DFT results

Q: What does hybrid DFT (HSE06) give for NiPt3Si4Ge4 (P4/mmm, #123)?
A: The calculated bandgap is 0.00 eV.

Q: What does hybrid DFT (HSE06) give for Sc4SiSe3 (I4/mmm, #139)?
A: The density of states within about 0.2 eV of the Fermi energy is 0.325 states/eV per atom.

Q: What does DFT (PBEsol) give for the (100) surface of NiCu2Al (I4/mmm) (7.0 Å film)?
A: The electron work function is 4.61 eV.

Task: estimate the DFT (r2SCAN) result for the (100) surface plane of gallium arsenide (P4_2/mnm, #136) (slab thickness = 13.8 Å).
Answer: IP 5.28 eV
In the lab, GaAs (F-43m) shows an ionisation energy of 5.4 eV (single crystal, (100) face, 298 K, photoemission yield spectroscopy).

Task: estimate the DFT (r2SCAN) result for K_Ba in BaCaNi2Si2 (P4mm, #99) (1 of 4 replaced).
Answer: density of states within about 0.4 eV of the Fermi energy 0.664 states/eV per atom

Q: What does DFT (PBEsol) give for the (010) surface plane of YB2C (Pbam, #55) (slab thickness = 6.8 Å)?
A: The electron work function is 3.33 eV.

Task: estimate the vdW-DF3-opt2 result for the (010) surface plane of LaYFe2CGe2 (Cm, #8) (slab thickness = 4.0 Å).
Answer: surface energy 1.87 J/m^2

Task: estimate the DFT (r2SCAN) result for La_Ca in BaCaZnSe3 (Cmcm, #63) (1 of 6 replaced).
Answer: substitution energy 0.49 eV

Q: What does DFT (LDA) give for the (11-20) surface plane of BiGaO3 (R-3, #148) (slab thickness = 10.3 Å) (remark: doubtful: it includes the strain energy of another functional's geometry)?
A: The surface energy is 0.83 J/m^2.

Task: estimate the hybrid DFT (HSE06) result for alpha-BiSeO3Cl.
Answer: formation energy from the elements -0.98 eV per atom

Task: estimate the r2SCAN+rVV10 result for F_i[0] in CaLa2CoO6 (R-3, #148) (simulation box of 30 atoms).
Answer: density of states within about 0.4 eV of the Fermi energy 0.152 states/eV per atom, spin polarization near the Fermi level -34.11 %, total spin moment m_s of the cell 5.494 μB and maximum atom-resolved spin moment 2.828 μB

Q: What does DFT (LDA) give for Sc2IrAl (P4/mmm, #123)?
A: The density of states within about 0.2 eV of the Fermi energy is 0.510 states/eV per atom and the Fermi velocity averaged over the Fermi surface is 4.647 10⁵ m/s.

Q: What does hybrid DFT (HSE06) give for Si2GeN4 (P21/m)?
A: The calculated largest spacing between adjacent energy levels near the Fermi level is 5.316 eV and the calculated highest occupied to lowest unoccupied eigenvalue gap is 5.316 eV.

Q: What does hybrid DFT (HSE06) give for C_i[0] in Ti3AuH3 (Pm-3n, #223) (simulation box of 28 atoms)?
A: The density of states within about 0.4 eV of the Fermi energy is 0.286 states/eV per atom.

Q: What does DFT (LDA) give for BaMgAuGe2 (F222, #22)?
A: The density of states within about 0.4 eV of the Fermi energy is 0.280 states/eV per atom.

Q: What does DFT (LDA) give for the (100) surface plane of LaAgO (P4/nmm, #129) (slab thickness = 8.0 Å) (remark: doubtful: it includes the strain energy of another functional's geometry)?
A: The surface energy is 0.73 J/m^2.

Q: What does DFT (r2SCAN) give for Ti3VC2P2 (P3m1)?
A: The density of states within about 0.2 eV of the Fermi energy is 0.458 states/eV per atom.

Q: What does HSEsol give for the (0001) surface plane of Ir2Rh (P-3m1, #164) (slab thickness = 13.2 Å)?
A: The density of states within about 0.2 eV of the Fermi energy is 0.872 states/eV per atom.

Task: estimate the HISS result for Sc4CNS2 (P2/m, #10).
Answer: density of states within about 0.4 eV of the Fermi energy 0.206 states/eV per atom

Task: estimate the DFT (LDA) result for the (110) surface of Sc2NiGa (P4/mmm) (4.5 Å film) (remark: doubtful: it includes the strain energy of another functional's geometry).
Answer: surface energy 1.51 J/m^2

Task: estimate the DFT (LDA) result for a (110)-oriented slab of PdNi4 (slab thickness ca. 9 Å, Miller indices {100} referred to the underlying cubic lattice).
Answer: net magnetization 0.61 μB per atom

Task: estimate the MS2 result for ZrSnGe2Si4O16 (Cm, #8) (remark: doubtful: it includes the strain energy of another functional's geometry).
Answer: excess enthalpy over a mechanical mixture of Pm SnGeSi2O8 and Pm ZrGeSi2O8 4.369 meV/atom

Task: estimate the MACE-MPA-0 (machine-learned potential) result for RhInBi (F-43m, #216).
Answer: longitudinal sound velocity v_l (polycrystalline) 3.024 km/s, speed of sound (shear waves, polycrystal) 1.440 km/s and elastic Debye temperature θ_D 168.2 K

Q: What does DFT (r2SCAN) give for Si substituting for Al in ScCu4Al (F-43m) (1 in 4)?
A: The density of states within about 0.4 eV of the Fermi energy is 0.261 states/eV per atom.